Calculated properties

Crystal  Space group  Theory  Mean distance between the bromine site and the 3 closest atoms [Å]
bismuth selenobromide  P2₁/m  HSE06+D3  3.081